Simulation summary

cubic Mo4InSe8 (space group F-43m, #216) was studied in PW91 (remark: doubtful: it includes the strain energy of another functional's geometry), where its energy of formation equals -0.55 eV per atom.
monoclinic SnTiSe3Te (space group P21/m, #11) was studied in r2SCAN+rVV10 (remark: doubtful: it includes the strain energy of another functional's geometry), where its energy of formation equals -0.73 eV per atom.
Within DFT-PBE, orthorhombic HfTiS4 (space group Cmmm, #65) is found to have an energy of formation of -1.31 eV per atom.
hexagonal YCo2NiSn2 (space group P-62m, #189) was studied in DFT-PBE, where its energy of formation equals -0.30 eV per atom.
Within DFT-PBEsol, monoclinic Zn4SSeTe2 (space group Pm, #6) is found to have an energy of formation of -0.51 eV per atom.
Within DFT-PBEsol, Zr2InC MAX phase (space group P63/mmc, #194) (remark: doubtful: it includes the strain energy of another functional's geometry) is found to have an energy of formation of -0.79 eV per atom.
Within DFT-PBE, MoCTe (space group Cmc21) (remark: doubtful: it includes the strain energy of another functional's geometry) is found to have an energy of formation of 0.50 eV per atom.
trigonal V2SSe3 (space group P3m1, #156) was studied in PBE+D3(BJ), where its energy of formation equals -0.77 eV per atom.
Within DFT (r2SCAN), tetragonal HfTi2N3 (space group I4/mmm, #139) (remark: doubtful: it includes the strain energy of another functional's geometry) is found to have an energy of formation of -1.98 eV per atom.
Within DFT (LDA), HfGeO4 (space group Pmmn) (remark: doubtful: it includes the strain energy of another functional's geometry) is found to have an energy of formation of -2.72 eV per atom.
Within PET-OMat-S (machine-learned potential), monoclinic NbCrP8 (space group C2, #5) is found to have an energy of formation of -0.29 eV per atom.
Within DFT-PBE, trigonal Ti4Al2CP (space group P-3m1, #164) (remark: doubtful: it includes the strain energy of another functional's geometry) is found to have an energy of formation of -0.68 eV per atom.
Within PET-OMat-S (machine-learned potential), Ge2SbBiTe5 (space group P3m1) (remark: doubtful: it includes the strain energy of another functional's geometry) is found to have an energy of formation of -0.12 eV per atom.
cubic LiNiZn2 (space group Fm-3m, #225) was studied in DFT-PBEsol, where its energy of formation equals -0.24 eV per atom.
monoclinic LaYTa2O8 (space group C2, #5) was studied in DFT-PBE (remark: doubtful: it includes the strain energy of another functional's geometry), where its energy of formation equals -3.25 eV per atom.
trigonal NbPb2CGe2 (space group P3m1, #156) was studied in DFT (r2SCAN) (remark: doubtful: it includes the strain energy of another functional's geometry), where its energy of formation equals 0.73 eV per atom.